DFT results

[revPBE] TiSrGeO5 (No. 14), Ga substitutional on Ge (Ga_Ge), 1/4 substitution (remark: doubtful: it includes the strain energy of another functional's geometry): substitutional energy = 1.16 eV
[PET-OMAD-S (machine-learned potential)] Sn2GeSTe2 (No. 156), Ga substitutional on Ge (Ga_Ge), 1/4 substitution: substitutional energy = -0.19 eV
[GGA-PBEsol] BaSnF6 (R-3), Bi substituting for Sn, 1 in 4 (remark: doubtful): substitutional energy = 2.71 eV
[SevenNet-0 (machine-learned potential)] beta-Ga2O3 (No. 12), P substitutional on O (P_O) (site 1 of 3), 1/18 substitution: substitutional energy = 5.77 eV
[PET-OMAD-S (machine-learned potential)] TaMoSe3Te (P3m1), N substituting for Se (site 1 of 3), 1 in 12 (remark: doubtful: it includes the strain energy of another functional's geometry): substitutional energy = -0.10 eV
[GGA-PBE] TiV3O8 (Cmmm), N substituting for O (site 1 of 3), 1 in 16: substitutional energy = 2.94 eV
[PW91] GeSi2N4 (No. 6), Ce substitutional on Si (Ce_Si) (site 1 of 4), 1/8 substitution (remark: doubtful: it includes the strain energy of another functional's geometry): substitutional energy = 2.74 eV
[PET-OMat-S (machine-learned potential)] antiperovskite SnSr3O (No. 221), P substitutional on Sn (P_Sn), 1/7 substitution: substitutional energy = 0.29 eV
[GGA-PBEsol] HfCo2 (Fd-3m), Fe substituting for Co, 1 in 16: substitutional energy = 0.13 eV
[r2SCAN+rVV10] Cr4AlCuS8 (No. 119), Cd substitutional on Cr (Cd_Cr), 1/8 substitution (remark: doubtful: it includes the strain energy of another functional's geometry): substitutional energy = 2.30 eV
[r²SCAN] Ta2NbN3 (P-6), O substituting for N, 1 in 18 (remark: doubtful: it includes the strain energy of another functional's geometry): substitutional energy = -0.82 eV
[SevenNet-l3i5 (machine-learned potential)] Au, substitutional Mn (Mn_Au), 1/27 substitution: substitutional energy = -0.03 eV
[r²SCAN] Zn2CdHgS4 (No. 156), Al substitutional on Zn (Al_Zn) (site 2 of 2), 1/8 substitution: substitutional energy = 0.50 eV
[r²SCAN] CdMgSSe (No. 160), P substitutional on S (P_S), 1/7 substitution (remark: doubtful: it includes the strain energy of another functional's geometry): substitutional energy = 2.81 eV
[PBE+D3(BJ)] Cd2CaP2 (No. 164), C substitutional on P (C_P), 1/12 substitution (remark: doubtful: it includes the strain energy of another functional's geometry): substitutional energy = 3.79 eV
[GGA-PBEsol] zinc-blende GaAs (F-43m), Te substituting for As, 1 in 16 (remark: doubtful): substitutional energy = 0.88 eV
[PET-OMat-S (machine-learned potential)] Pt3TaS2Se6 (No. 6), Sb substitutional on S (Sb_S) (next to 2 Pt and 1 Ta), 1/6 substitution (remark: doubtful: it includes the strain energy of another functional's geometry): substitutional energy = 0.97 eV
[GGA-PBEsol] TaNbMo2Al12 (Pmmm), V substituting for Mo, 1 in 4: substitutional energy = -0.19 eV
[DFT-LDA] Sc2AgNaTe2Se2 (No. 123), Zn substitutional on Ag (Zn_Ag), 1/4 substitution (remark: doubtful: it includes the strain energy of another functional's geometry): substitutional energy = -0.50 eV
[GGA-PBEsol] P, Si substituting for P in a sheet, 1 in 32: substitutional energy = 1.10 eV
[r²SCAN] Al2GaSb3 (No. 156), Sn substitutional on Sb (Sn_Sb) (next to 1 Al and 3 Ga), 1/12 substitution: substitutional energy = 0.97 eV
[GGA-PBEsol] WSe2, vanadium substitutional on W in a sheet, 1/12 substitution (remark: doubtful: it includes the strain energy of another functional's geometry): substitutional energy = -0.26 eV
[PET-OMat-S (machine-learned potential)] Al4In4P4Sb3As (No. 160), Pb substitutional on In (Pb_In) (next to 3 P and 1 Sb), 1/8 substitution: substitutional energy = 1.13 eV
[PBE+D3] SnGe6C (No. 156), Sb substitutional on Sn (Sb_Sn), 1/4 substitution (remark: doubtful: it includes the strain energy of another functional's geometry): substitutional energy = 0.93 eV